{"compound": "IGZO (InGaZnO4)", "space_group": "P2/m", "system": "Li–F complex (Li_Zn–F_O), Ga and Zn ordered in rows, charge +1, spin 1/2, on the O site with 3 In and 1 Zn at a mean 2.12 Å, about Cs symmetry, nucleus: Ga with 5 O at 1.85 to 2.09 Å, 1.97 Å from the atom with the most spin, mean of 2 alike", "method": "HSE", "⁶⁹Ga quadrupole coupling constant [MHz]": 22.0, "nuclear quadrupole coupling asymmetry η": 0.74, "net spin within the atom's Voronoi cell [electrons]": -0.011, "local s-channel spin population (PAW-sphere projection) [electrons]": -0.004, "spin-up minus spin-down p occupation in the atom's PAW sphere [electrons]": -0.009, "d-orbital spin population in the atom's PAW sphere [electrons]": -0.001}
{"compound": "β-gallium oxide", "space_group": "C2/m", "system": "substitutional Zn on the Ga site, charge +1, spin 1, on the Ga site with 4 O at a mean 1.84 Å, about Cs symmetry, nucleus: Ga with 6 O at 1.93 to 2.09 Å, 3.36 Å from the atom with the most spin, mean of 2 alike", "method": "DD-PBE0 on HSE06 geometries", "⁶⁹Ga quadrupole coupling constant [MHz]": -15.5, "net spin within the atom's Voronoi cell [electrons]": -0.002}
{"compound": "gallium nitride (GaN)", "system": "F–F complex (F_i–F_i), charge -1, spin 1/2, about Cs symmetry, nucleus: Ga with 4 N at 1.90 to 1.97 Å, 1.9 Å from the atom with the most spin, mean of 2 alike", "method": "DD-PBE0 on HSE06 geometries", "remark": "the sign means little, as η is near 1", "⁶⁹Ga quadrupole coupling constant [MHz]": 20.8}